Calculated properties

According to PBEsol on r²SCAN geometries, Si on Hf's site (3.4 Å into the monoclinic HfO2(010) from the electrode's outer plane; nearest its centre are Si at 0.0 Å, O at 1.7 Å and O at 1.7 Å) in a stack of metal-insulator-metal stack of monoclinic (010) HfO2 with (001) TiN electrodes and an additional oxygen dose of 7.5 × 10¹⁴ atoms/cm² (remark: atoms' shifts narrowly missed their lab check; one small model of the interface) has an initial-state Hf 4f binding-energy shift caused by the defect (one atom 3.4 Å from the defect's centre) of 0.00 eV, an initial-state Hf 4f binding-energy shift caused by the defect (one atom 3.5 Å from the defect's centre) of 0.07 eV and an initial-state Ti 2p binding-energy shift caused by the defect (one atom 3.6 Å from the defect's centre) of 0.20 eV.